Calculated properties

freestanding (001)-oriented antipolar Pbca Hf0.5Zr0.5O2 thin film with a thickness of 4 cation layers, Miller indices referred to a 10.0 × 5.2 × 5.1 Å cell, alternating Hf and Zr planes, clean surface; r2SCAN on r2SCAN+rVV10 geometries (remark: not checked against measurements; it may have no barrier to the lower form; only metastable); surface formation energy (mean of both faces) 1.86 J m-2; relative energy ΔE referenced to monoclinic P21/c bulk 803.0 meV per cation; vacuum-level difference ΔE_vac between the two sides (absolute value) 0.00 eV